{"compound": "Ga8 Ni1 Sc2 (112) surface", "space_group": "P4/mmm, no. 123", "system": "no spin", "method": "DFT-r2SCAN", "E_vac − EF [eV]": 4.3}
{"compound": "Mo7 Tc1 (111) surface", "space_group": "P4/mmm, no. 123", "method": "DFT-r2SCAN", "E_vac − EF [eV]": 4.1}
{"compound": "zirconium(I) bromide (0001) surface", "space_group": "R-3m, no. 166", "method": "r²SCAN+D4", "E_vac − EF [eV]": 3.4}
{"compound": "Cu13 Si2 (113) surface", "space_group": "P-1, no. 2", "method": "r²SCAN+rVV10", "E_vac − EF [eV]": 5.0}
{"compound": "Ga1 Ir2 Si1 Sr1 (112) surface", "space_group": "P4/nmm, no. 129", "method": "DFT-r2SCAN", "E_vac − EF [eV]": 3.7}
{"compound": "Nd1 Sc1 Si1 (001) surface", "space_group": "I4/mmm, no. 139", "method": "DFT-r2SCAN", "E_vac − EF [eV]": 2.4}
{"compound": "Al3 Th1 (10-11) surface", "space_group": "P63/mmc, no. 194", "method": "DFT-r2SCAN", "E_vac − EF [eV]": 4.0}
{"compound": "C4 Ta2 Ti3 (101) surface", "space_group": "C2/m, no. 12", "method": "DFT-r2SCAN", "E_vac − EF [eV]": 4.2}
{"compound": "Cu2 In2 La1 (103) surface", "space_group": "P4/nmm, no. 129", "method": "r²SCAN+rVV10", "E_vac − EF [eV]": 3.9}
{"compound": "Co3 Mn2 Si1 (11-20) surface", "space_group": "P-3m1, no. 164", "method": "DFT-r2SCAN", "E_vac − EF [eV]": 4.6}
{"compound": "Ir1 Na2 Sr6 (111) surface", "space_group": "Fm-3m, no. 225", "method": "DFT-r2SCAN", "E_vac − EF [eV]": 2.6}
{"compound": "Co13 Ir2 (212) surface", "space_group": "P-1, no. 2", "method": "DFT-r2SCAN", "E_vac − EF [eV]": 5.1}
{"compound": "Ga1 Nb5 Sb2 (211) surface", "space_group": "I4/mcm, no. 140", "method": "DFT-r2SCAN", "E_vac − EF [eV]": 3.8}
{"compound": "hexagonal close-packed thulium (0001) surface", "observed": "Tm (P63/mmc): work function 3.1 eV (polycrystal)", "method": "r²SCAN+rVV10", "E_vac − EF [eV]": 3.8}
{"compound": "Ge1 La2 Si2 (131) surface", "space_group": "Cmcm, no. 63", "method": "DFT-r2SCAN", "E_vac − EF [eV]": 3.4}
{"compound": "Sc2IrGa", "space_group": "Fm-3m", "system": "(111) surface", "method": "DFT-r2SCAN", "E_vac − EF [eV]": 3.8}
{"compound": "L12-ordered Fe3Pt (221) surface", "method": "DFT-r2SCAN", "E_vac − EF [eV]": 4.5}
{"compound": "Sc5As2Se4", "space_group": "C2/m", "system": "(131) surface", "method": "r²SCAN+rVV10", "E_vac − EF [eV]": 3.9}
{"compound": "ZrSn2", "space_group": "Fddd", "system": "(101) surface", "method": "r²SCAN+rVV10", "E_vac − EF [eV]": 4.2}
{"compound": "Sc3TaRu4", "space_group": "I4/mmm", "system": "(213) surface", "method": "DFT-r2SCAN", "E_vac − EF [eV]": 3.6}
{"compound": "D8₈ Mn5Si3 (10-12) surface", "method": "DFT-r2SCAN", "E_vac − EF [eV]": 4.4}
{"compound": "Ge3 Y2 (010) surface", "space_group": "Immm, no. 71", "method": "DFT-r2SCAN", "E_vac − EF [eV]": 4.2}
{"compound": "Ba5GeBr5", "space_group": "C2/m", "system": "(001) surface", "method": "DFT-r2SCAN", "E_vac − EF [eV]": 2.1}
{"compound": "Ga3 K1 Mg5 (010) surface", "space_group": "Cmcm, no. 63", "method": "DFT-r2SCAN", "E_vac − EF [eV]": 3.1}